crystal & symmetry & theory & result \\
\hline
Ca3P4 & Fdd2 & DFT-r2SCAN & largest linear electro-optic coefficient 2.48 pm/V; largest EO figure of merit n³r 74.8 pm/V; largest n³r divided by the dielectric constant along the field 4.54 pm/V \\
AgGaS4Zn2 & I-42m & DFT-r2SCAN & largest linear electro-optic coefficient 2.59 pm/V; largest EO figure of merit n³r 36.6 pm/V; largest n³r divided by the dielectric constant along the field 4.14 pm/V \\
Mo2S2Se4W & P3m1 & r2SCAN and r2SCAN+rVV10 & largest linear electro-optic coefficient 0.77 pm/V; largest EO figure of merit n³r 15.5 pm/V; largest n³r divided by the dielectric constant along the field 1.80 pm/V \\
AgIn5Te8 & P-42m & r2SCAN and r2SCAN+rVV10 & largest linear electro-optic coefficient 8.17 pm/V; largest EO figure of merit n³r 234 pm/V; largest n³r divided by the dielectric constant along the field 18.7 pm/V \\
Ag5F8La & I-4m2 & DFT-r2SCAN & largest linear electro-optic coefficient 0.47 pm/V; largest EO figure of merit n³r 2.84 pm/V; largest n³r divided by the dielectric constant along the field 0.26 pm/V \\
N12P6SZn4 & I-43m & DFT-r2SCAN & largest linear electro-optic coefficient 0.94 pm/V; largest EO figure of merit n³r 8.12 pm/V; largest n³r divided by the dielectric constant along the field 1.00 pm/V; n 2.055 \\
CdMgO2 & R3m & DFT-r2SCAN & largest linear electro-optic coefficient 6.31 pm/V; largest EO figure of merit n³r 50.3 pm/V; largest n³r divided by the dielectric constant along the field 6.42 pm/V \\
Mg4N12OP6 & I-43m & DFT-r2SCAN & largest linear electro-optic coefficient 1.40 pm/V; largest EO figure of merit n³r 9.71 pm/V; largest n³r divided by the dielectric constant along the field 1.30 pm/V; n 1.907 \\